Simulation summary

* B2NAs (C2/m): r²SCAN+rVV10 lattice constant a 12.77 angstrom, unit-cell edge length b 2.637 angstrom, c-axis length 5.336 angstrom, lattice angle β of the conventional cell 105.9 °